1. orthorhombic Ag2HgGeS2Te2 (space group Fmm2, #42): LDA (remark: doubtful: it includes the strain energy of another functional's geometry) energy of formation -0.1 eV per atom
2. MgLaGa2 (space group P4/mmm): HSE06 lowest optical phonon at the zone centre (negative if imaginary) 46.94 cm⁻¹
3. SrPtGe3 (space group I4mm), at 5 GPa: PBEsol volume 19 Å³ per atom
4. cubic TiRuRhMg (space group F-43m, #216): r2SCAN-L energy of formation -0.6 eV per atom
5. orthorhombic ordered AlP0.2As0.6Sb0.2 (space group Imm2, #44): optB86b-vdW (remark: doubtful) hole mass (harmonic mean over directions) 0.268 m_e
6. rhombohedral ordered Hf0.75Ti0.25S2 (space group R-3m, #166): HSE06 computed band gap 0.9 eV
7. monoclinic ordered Al0.75Ga0.25Se0.5S0.5 (space group Pm, #6): r2SCAN hole mass (harmonic mean over directions) 0.573 m_e
8. LiLu2RuO6 (space group P21/c): SOGGA largest spin moment on one atom 1.915 μB